compound	system	functional	remark	formation energy of the added H, relative to H2 at 0 K, uncorrected [eV]
short-circuited W(110)/Hf0.5Zr0.5O2(001)/W(110) capacitor with a polar Pca2_1 film	8 cation planes, ordered alloy, strained bcc tungsten electrodes, atomically sharp interfaces, single domain, cubic-fluorite-referenced polarization pointing from the bottom to the top electrode, one additional H atom between cation planes 1 and 2 from the bottom, areal density one per 79 Å², net charge zero	PBEsol with a finer k-mesh on r2SCAN+rVV10 geometries	not checked against measurements	0.73